Calculated properties

LDA gives ordered In0.8Al0.2Sb (space group I-4) (remark: doubtful: it includes the strain energy of another functional's geometry) an E_form of -0.07 eV per atom. r²SCAN predicts that ordered Ta0.5Nb0.5As0.25P0.75 (space group C2) (uniaxial [100] strain of -1%) (remark: doubtful) has an electronic density of states near the Fermi level (within about 0.2 eV) of 0.093 states/eV per atom.